* RhTiP in P31m, Ti_Rh× center, 27-atom host supercell, chemical potentials taken from the elemental phases: SCAN+rVV10 (remark: doubtful: it includes the strain energy of another functional's geometry) defect formation energy 0.24 eV